Simulation summary

According to PET-OMat-S (machine-learned potential), tetragonal SrFeRhAs₂ (100) in #119 (d_slab = 7.9 Å) has a specific surface energy of 0.89 J m-2.

At the r²SCAN level, tetragonal ZrMo₄ (100) in #87 (d_slab = 7.2 Å) shows a specific surface energy of 2.63 J m-2.

According to r2SCAN+rVV10, the (111) surface of Ni2B in Fm-3m (8.3 Å film) has a specific surface energy of 2.25 J m-2.

According to PBEsol, rhombohedral CaZrP₂ (11-20) in #160 (d_slab = 5.7 Å) has a specific surface energy of 1.38 J m-2.

At the r²SCAN level, the (001) surface of YZn2Ge2 in Cmcm (6.0 Å film) shows a specific surface energy of 1.17 J m-2.

At the r²SCAN level, orthorhombic Ti₃Ru (010) in #71 (d_slab = 8.9 Å) shows a specific surface energy of 2.19 J m-2.

According to OFR2, monoclinic HgZn₂Se₃ (010) in #9 (d_slab = 18.5 Å) (remark: doubtful: it includes the strain energy of another functional's geometry) has a specific surface energy of 0.32 J m-2.

According to HSE12s, trigonal VHfNbC₃ (11-20) in #156 (d_slab = 4.7 Å) (remark: doubtful: it includes the strain energy of another functional's geometry) has a specific surface energy of 3.58 J m-2.

According to r²SCAN, orthorhombic BaVS₃ (110) in #20 (d_slab = 11.4 Å) has a specific surface energy of 0.27 J m-2.

At the optB86b-vdW level, tetragonal V₃PdCu (110) in #107 (d_slab = 8.5 Å) (remark: doubtful: it includes the strain energy of another functional's geometry) shows a specific surface energy of 2.38 J m-2.

According to SevenNet-0 (machine-learned potential), the (110) surface of Ti2Nb3N5 in I4/mmm (6.5 Å film) has a specific surface energy of 0.86 J m-2.

At the HSE03 level, orthorhombic NaGaO₂ (010) in #33 (d_slab = 7.2 Å) (remark: doubtful: it includes the strain energy of another functional's geometry) shows a specific surface energy of 1.15 J m-2.

At the PBEsol level, hexagonal MgO (11-20) in #186 (d_slab = 4.9 Å) shows a specific surface energy of 1.43 J m-2. Experimentally, MgO (phase not stated) has a surface energy of 1.2 J/m² (single crystal, 77 K, approximate mean effective surface energy to initiate cleavage, pre-cracked and tested at -196 C, double-cantilever beam cleavage).

At the LDA level, tetragonal Pt₂Pd (110) in #139 (d_slab = 7.8 Å) (remark: doubtful: it includes the strain energy of another functional's geometry) shows a specific surface energy of 2.31 J m-2.

At the r²SCAN level, monoclinic ordered In₀.₅GaAl₀.₅Se₃ (110) in #15 (d_slab = 8.4 Å) shows a specific surface energy of 0.29 J m-2.

At the MACE-MPA-0 (machine-learned potential) level, tetragonal Hf₂ZrC₃ (110) in #139 (d_slab = 6.9 Å) shows a specific surface energy of 2.02 J m-2.

According to r²SCAN, rhombohedral W₇Cr₆ (10-11) in #166 (d_slab = 4.1 Å) (remark: doubtful: the cells may be in different spin or electronic states, so their differences needn't come from the stated change) has a specific surface energy of 3.30 J m-2.

According to PET-OMAD-S (machine-learned potential), orthorhombic Mg₄La₂IrRh (010) in #38 (d_slab = 8.3 Å) has a specific surface energy of 0.93 J m-2.

According to PET-OMat-S (machine-learned potential), orthorhombic FeIr₃Zn₂ (010) in #65 (d_slab = 12.7 Å) has a specific surface energy of 2.07 J m-2.

At the MACE-MPA-0 (machine-learned potential) level, monoclinic Co₃PdNi₆ (010) in #11 (d_slab = 7.0 Å) shows a specific surface energy of 2.33 J m-2.

At the r2SCAN+D3(BJ) level, tetragonal Cs₂MoOBr₅ (100) in #107 (d_slab = 11.2 Å) (remark: doubtful: it includes the strain energy of another functional's geometry) shows a specific surface energy of 0.16 J m-2.

At the r²SCAN level, the (010) surface of Ta5Mo3 in C2/m (8.0 Å film) shows a specific surface energy of 3.29 J m-2.

According to PBEsol, tetragonal Rh₃Pt (100) in #139 (d_slab = 3.8 Å) has a specific surface energy of 2.69 J m-2.

At the r²SCAN level, orthorhombic Sc₂Pt₄AlSi (010) in #38 (d_slab = 3.5 Å) shows a specific surface energy of 1.70 J m-2.

According to SOGGA, the (010) surface of YPd6Zn5 in Cmmm (18.5 Å film) (remark: doubtful: it includes the strain energy of another functional's geometry) has a specific surface energy of 1.73 J m-2.

At the PBEsol level, tetragonal CaCu₂Al₂ (100) in #129 (d_slab = 4.1 Å) shows a specific surface energy of 1.18 J m-2.

According to PET-MAD-S 1.6 (machine-learned potential), orthorhombic LuSn₂ (001) in #63 (d_slab = 6.4 Å) has a specific surface energy of 1.07 J m-2.

At the LDA level, monoclinic La₆PSb₅ (010) in #12 (d_slab = 20.3 Å) (remark: doubtful: it includes the strain energy of another functional's geometry) shows a specific surface energy of 1.07 J m-2.

At the SevenNet-l3i5 (machine-learned potential) level, hexagonal CaAg₂In (10-10) in #194 (d_slab = 8.2 Å) shows a specific surface energy of 0.71 J m-2.

At the EAM (force field) level, orthorhombic Ti₅Co₆Cu (001) in #71 (d_slab = 12.1 Å) shows a specific surface energy of 1.77 J m-2.

At the r²SCAN level, tetragonal ZnAl (110) in #123 (d_slab = 7.9 Å) shows a specific surface energy of 1.02 J m-2.

At the vdW-DF-cx level, the (110) surface of CsCl-type CaPd in Pm-3m (14.7 Å film) (remark: doubtful: it includes the strain energy of another functional's geometry) shows a specific surface energy of 0.95 J m-2.